Calculated properties

TaCu2Al in Fm-3m, #225 was studied in r2SCAN+SOC, where its avg. Fermi velocity vF equals 3.808 10⁵ m/s.
TiRhPtAu in Pmmm, #47 was studied in WC+SOC, where its avg. Fermi velocity vF equals 2.337 10⁵ m/s.
trigonal BaSi2 in P-3m1, #164 (at 2 GPa) was studied in DFT-PBEsol (remark: doubtful), where its avg. Fermi velocity vF equals 5.832 10⁵ m/s.
Within DFT-r2SCAN, ScRhNiCu in F-43m, #216 is found to have an avg. Fermi velocity vF of 3.602 10⁵ m/s, an unscreened plasma energy averaged over polarisation directions of 4.299 eV and a ρ0λ averaged over transport directions of 13.24 10⁻¹⁶ Ω m².
Within DFT-PBEsol, CV2 in P-3m1, #164 (-1.2% uniaxial strain along [11-20]) (remark: doubtful) is found to have an avg. Fermi velocity vF of 2.129 10⁵ m/s.
Within PBEsol+SOC, RuAu3 in Pm-3m is found to have an avg. Fermi velocity vF of 2.329 10⁵ m/s.
AgGaSn2 in P4/mmm was studied in DFT-r2SCAN (remark: doubtful), where its avg. Fermi velocity vF equals 9.253 10⁵ m/s.
Cu3Cd in Pm-3m was studied in N12-SX (remark: doubtful), where its avg. Fermi velocity vF equals 14.73 10⁵ m/s.
Within HSE12, ScZr2Al in P4/mmm, #123 (remark: doubtful) is found to have an avg. Fermi velocity vF of 3.180 10⁵ m/s.
LaInZnSn in Pmmm, #47 was studied in SCAN+rVV10 (remark: doubtful), where its avg. Fermi velocity vF equals 6.596 10⁵ m/s.
VWNbRu in F-43m, #216 was studied in DFT-r2SCAN (remark: doubtful), where its avg. Fermi velocity vF equals 2.784 10⁵ m/s.
InZn2 in I4/mmm, #139 was studied in DFT-PBEsol (remark: doubtful), where its avg. Fermi velocity vF equals 14.75 10⁵ m/s.
BaSrCuZn in R3m, #160 (on the lattice of BaSrPtZn) was studied in DFT-HSE06 (remark: doubtful), where its avg. Fermi velocity vF equals 4.705 10⁵ m/s.
CrRh2 in Immm, #71 was studied in DFT-r2SCAN (remark: not the ground state; doubtful), where its avg. Fermi velocity vF equals 3.416 10⁵ m/s.
AlZn3 in R-3m, #166 (+3% biaxial strain in the (0001) plane) was studied in DFT-HSE06 (remark: doubtful), where its avg. Fermi velocity vF equals 15.01 10⁵ m/s.
Within HISS, Zr3Te in Pm-3m, #221 (on the lattice of Ti3Te) (remark: doubtful) is found to have an avg. Fermi velocity vF of 4.881 10⁵ m/s.
In3Ga in Pm-3m was studied in rSCAN (remark: doubtful), where its avg. Fermi velocity vF equals 11.51 10⁵ m/s.
Within DFT (LDA), Ag3Al in Pmm2, #25 (on the lattice of Ag3In) (remark: doubtful: the cells may differ in a second way, such as a distortion that only some of them made, so their differences needn't come from the stated change) is found to have an avg. Fermi velocity vF of 9.401 10⁵ m/s.
Within DFT-PBEsol, V2MoIr in Fm-3m (remark: doubtful) is found to have an avg. Fermi velocity vF of 3.040 10⁵ m/s.
Within DFT-PBEsol, MoGeO2 in R-3m (-1% uniaxial strain along [11-20]) is found to have an avg. Fermi velocity vF of 6.232 10⁵ m/s, an energy relative to the unstrained structure of 0.644 meV atom⁻¹ and an axial stress under uniaxial loading (tensile positive) of -2.047 GPa.
Within HSE03, PtSb2 in Fm-3m, #225 (remark: doubtful) is found to have an avg. Fermi velocity vF of 8.300 10⁵ m/s.
Within HISS, YZrInGa in P4mm (remark: doubtful) is found to have an avg. Fermi velocity vF of 4.553 10⁵ m/s.
Hf2SiGe in Amm2, #38 (on the lattice of Ti2SiGe) was studied in DFT-HSE06 (remark: doubtful), where its avg. Fermi velocity vF equals 5.859 10⁵ m/s.
Nb3Pd in Cmmm was studied in DFT (LDA), where its avg. Fermi velocity vF equals 4.658 10⁵ m/s and its E − E(Pm-3n) equals -7.63 meV atom⁻¹.